Ni3Sn2Sb2 (P1), neutral Ni vacancy (next to 2 Ni, 3 Sb and 3 Sn), 35-atom cell by r2SCAN+rVV10 -> average DOS within approximately ±0.4 eV of the Fermi level 0.408 states/eV per atom
C54 titanium disilicide by HISS+SOC -> average DOS within approximately ±0.4 eV of the Fermi level 0.272 states/eV per atom
TiIrCuAl6 (P4mm), neutral Ti-on-Ir antisite, 36-atom cell by rSCAN -> average DOS within approximately ±0.4 eV of the Fermi level 0.441 states/eV per atom
Cr23C6 (Fm-3m), Si substituting for C, 1 in 6 by LDA -> average DOS within approximately ±0.4 eV of the Fermi level 0.923 states/eV per atom
CoPdCuSn (P3m1, trigonal), Ni_Co center, 1 of 9 replaced by r2SCAN+rVV10 -> average DOS within approximately ±0.4 eV of the Fermi level 0.825 states/eV per atom
La4AsTe3 (I4/mmm, tetragonal) by GGA-PBEsol -> average DOS within approximately ±0.4 eV of the Fermi level 0.579 states/eV per atom, G_Hill 30.74 GPa, polycrystalline Young's modulus (Hill) 79.51 GPa, elastic stiffness coefficient c11 164.9 GPa, elastic stiffness coefficient c12 14.66 GPa, elastic stiffness coefficient c13 14.16 GPa
PtZn7 (Fm-3m, cubic), Ni_Pt center, 1 of 4 replaced by GAM -> average DOS within approximately ±0.4 eV of the Fermi level 0.262 states/eV per atom
Nb12AlSi5C6 (P-62m, hexagonal) by MS0 (remark: doubtful: the average over energy may be far from the value at the Fermi level itself, and can even change the other way) -> average DOS within approximately ±0.4 eV of the Fermi level 0.370 states/eV per atom
ZrSnPt3Se10 (P3m1, trigonal), neutral Vac_Se center (site 5 of 10), simulation box of 45 atoms by optB88-vdW -> average DOS within approximately ±0.4 eV of the Fermi level 0.191 states/eV per atom
V5Se4 (I4/m, tetragonal), Si_V center (12-fold site), with 20% silicon by HSE -> average DOS within approximately ±0.4 eV of the Fermi level 0.391 states/eV per atom
Ca2Pt3Cu (R-3m), neutral Ca-on-Pt antisite, 24-atom cell by GGA-PBEsol -> average DOS within approximately ±0.4 eV of the Fermi level 0.437 states/eV per atom
Rh2Pd13 (P-1), Au substituting for Rh, 1 in 4 by r²SCAN (remark: doubtful: the run may have ended in a false, metastable or unconverged electronic or spin state) -> average DOS within approximately ±0.4 eV of the Fermi level 1.607 states/eV per atom
Ba6Os2N6O (R-3), neutral Li interstitial, 30-atom cell by AM05 -> average DOS within approximately ±0.4 eV of the Fermi level 0.595 states/eV per atom, total magnetic moment per cell 0.001 μ_B, maximum local spin moment 0.001 μ_B
NiAs-type scandium monotelluride, Ti_Sc center, 1 of 18 replaced by BEEF-vdW -> average DOS within approximately ±0.4 eV of the Fermi level 0.861 states/eV per atom, spin polarization ratio near the Fermi energy 3.36 %, total magnetic moment per cell 1.916 μ_B, maximum local spin moment 1.387 μ_B
keithconnite (Pd20Te7), Br_Te center (12-fold site), 1 of 14 replaced by GGA-PBEsol -> average DOS within approximately ±0.4 eV of the Fermi level 0.462 states/eV per atom
Y6RuIn2 (P-62m, hexagonal), neutral In_Y center (13-fold site), simulation box of 54 atoms by r²SCAN -> average DOS within approximately ±0.4 eV of the Fermi level 1.001 states/eV per atom